Simulation summary

When an O atom (bonded to 2 Ga and 1 Zn; 3.78 Å from the defect) at an O vacancy holding two H (charge +2; as one H on metal and a hydroxyl; the missing O was bonded to 1 In and 3 Zn; nearest metals Zn at 1.9 Å, In at 1.9 Å, Zn at 2.0 Å, Zn at 3.1 Å and Zn at 3.2 Å) in amorphous InGaZnO4 of low density (4.75 g/cm³) is calculated with r2SCAN (remark: not checked against measurements; a learned potential made the glass; without the cell's charged background, about 0.2 eV higher per unit of positive charge; with the core hole its sign may differ), the initial-state ΔBE(O 1s) vs. the O mean in the defect-free film is 0.47 eV and the O 1s binding energy shift in the initial-state approximation, relative to the same atom without the defect is 0.15 eV.